{"formula": "Si: the Si(001) surface with 1 B and 1 C added, structure 9dd820", "xc": "PBEsol", "energy difference ΔE with respect to the starting configuration [eV]": -0.15}